DFT results

## Ge/Si0.46875Ge0.53125 on Si0.25Ge0.75(001)
HSE06+SOC results
conduction band offset (Si₀.₄₆₈₇₅Ge₀.₅₃₁₂₅ relative to Ge): -0.261 eV
valence band offset (Ge relative to Si₀.₄₆₈₇₅Ge₀.₅₃₁₂₅): 0.393 eV
calculated band gap E_g of Ge: 0.704 eV
calculated band gap E_g of Si₀.₄₆₈₇₅Ge₀.₅₃₁₂₅: 0.836 eV